Calculated properties

CoB(210) on top of Pb2ZrTiO6(110) [perovskite (100)] by r²SCAN+rVV10 with HSE06 band edges (remark: this method failed a lab check: a barrier's change between two metals on one substrate) -> electron barrier 0.93 eV
single-layer BiOCl on a NbC(100) electrode by r²SCAN+rVV10 with HSE06 band edges (remark: this method failed a lab check: a barrier's change between two contacts, against spectra) -> electron barrier -0.541 eV
monolayer BiOBr on HfTe2 by r²SCAN+rVV10 with HSE06 band edges (remark: this method failed a lab check: a barrier's change between two contacts, against spectra) -> electron barrier -0.086 eV
Au(111) bonded to Si3N4(10−10) (α-silicon nitride structure) by r²SCAN+rVV10 with HSE06 band edges -> electron barrier 4.69 eV
FeNi3(100) on top of CsPbF3(100) by r²SCAN+rVV10 with HSE06 band edges (remark: this method failed a lab check: a barrier's change between two metals on one substrate) -> electron barrier 1.34 eV
GaN(000-1) contacted by AgZn by r²SCAN with HSE06 band edges (remark: this method failed its lab check) -> electron barrier 1.67 eV, hole barrier 1.48 eV
BaO/GaP interface by r²SCAN with hybrid band edges (remark: a learned potential made the glass; this method failed its lab check) -> electron barrier 0.433 eV
Rh(111) on LiTaO3(11−20) (lithium niobate structure) by r²SCAN+rVV10 with HSE06 band edges -> electron barrier 1.86 eV
single-layer Bi2Se3 on a TiTe2 electrode by r²SCAN+rVV10 with HSE06 band edges (remark: this method failed a lab check: a barrier's change between two contacts, against spectra) -> electron barrier -0.476 eV
single-layer BiOI on an In(001) electrode by r²SCAN+rVV10 with HSE06 band edges (remark: this method failed a lab check: a barrier's change between two contacts, against spectra) -> electron barrier -0.533 eV
Pd3S(001) on top of Bi2Sn2O7(110) by r²SCAN+rVV10 with HSE06 band edges (remark: this method failed a lab check: a barrier's change between two metals on one substrate) -> electron barrier 0.91 eV
amorphous Ti0.7Ga0.3O1.85 on Si by r²SCAN with hybrid band edges (remark: a learned potential made the glass; this method failed its lab check) -> electron barrier 0.294 eV
Ga2AsSb(001) contacted by Pt by r²SCAN with HSE06 band edges (remark: this method failed a lab check: a barrier's change between two contacts on one III–V crystal; this method failed a lab check: a barrier's change between two nitrides or other such compounds on Si or Ge) -> electron barrier 0.25 eV, hole barrier 0.16 eV
monolayer BiOBr on Sb(0001) by r²SCAN+rVV10 with HSE06 band edges (remark: this method failed a lab check: a barrier's change between two contacts, against spectra) -> electron barrier -0.241 eV
GaN(000-1) contacted by GdB2 by r²SCAN with HSE06 band edges (remark: this method failed its lab check; 4f levels left out) -> electron barrier -0.17 eV
ZnO(0001) contacted by Fe3Pt by r²SCAN with HSE06 band edges (remark: this method failed its lab check) -> electron barrier 0.28 eV
InAlAs2(110) contacted by Zr by r²SCAN with HSE06 band edges (remark: this method failed a lab check: a barrier's change between two contacts on one III–V crystal; this method failed a lab check: a barrier's change between two nitrides or other such compounds on Si or Ge) -> electron barrier 0.35 eV, hole barrier 1.01 eV
CrO2(110) on top of PbS(100) by r²SCAN+rVV10 with HSE06 band edges (remark: this method failed a lab check: a barrier's change between two metals on one substrate) -> electron barrier 0.42 eV
single-layer BiOCl on a PdTe2 electrode by r²SCAN+rVV10 with HSE06 band edges (remark: this method failed a lab check: a barrier's change between two contacts, against spectra) -> electron barrier -0.005 eV
Sc2C(0001) on top of rhombohedral GeTe(11-20) by r²SCAN+rVV10 with HSE06 band edges (remark: this method failed a lab check: a barrier's change between two metals on one substrate) -> electron barrier 0.07 eV, hole barrier 0.54 eV
Co2AlSi2(0001) on top of KBiS2(11-20) by r²SCAN+rVV10 with HSE06 band edges (remark: this method failed a lab check: a barrier's change between two metals on one substrate) -> electron barrier 0.18 eV
Ti0.9Zr0.1O2/GaP interface by r²SCAN with hybrid band edges (remark: a learned potential made the glass; this method failed its lab check) -> electron barrier 0.086 eV
NbP(001) on top of Cs2PtC2(11-20) by r²SCAN+rVV10 with HSE06 band edges (remark: this method failed a lab check: a barrier's change between two metals on one substrate) -> electron barrier 0.90 eV, hole barrier 0.61 eV
Y3Ge4(001) on top of CaAgAs(10-10) by r²SCAN+rVV10 with HSE06 band edges (remark: this method failed a lab check: a barrier's change between two metals on one substrate) -> electron barrier 0.06 eV, hole barrier 0.00 eV